cubic BAs, carbon-for-arsenic substitution adjacent to a silicon-for-boron substitution, charge 0, C3v symmetry / HSE06 at r²SCAN's lattice / mean bond length d_C–B from the defect C to its 3 nearest B atoms (64-atom host supercell, 1×1×1 k-mesh) 1.715 Å / Si–C bond length at the defect (64-site supercell, single k-point) 1.907 Å